Calculated properties

Formula	System	Method	Remark	Transition level above valence band of GaN (+1/-1) [eV]
interstitial H near the SiO2/GaN(1-100) interface	3.3 Å deep in the amorphous SiO2 measured from interface #1, number of bonds: 1 to O for charge +1 e, 1 to Si for charge -1 e	TASK	one site in one model; its depth differs with its charge; the same calculation in HSE06 missed its lab check	2.45